Calculated properties

HSE06 on r²SCAN geometries gives an In atom (neighbours O at 2.07, 2.07, 2.10, 2.12 and 2.48 Å; nearest metal In at 2.98 Å; 2.34 Å from the defect) at interstitial H (charge +1; as a hydroxyl; nearest metals In at 2.3 Å, Ga at 2.4 Å, In at 2.5 Å, Ga at 2.6 Å and Ga at 2.9 Å) in InGaZnO4 in the amorphous state (remark: such values missed their lab check, which had only other elements; a learned potential made the glass) a C_Q(¹¹⁵In) of -258 MHz and an asymmetry η_Q of the quadrupole coupling tensor of 0.37.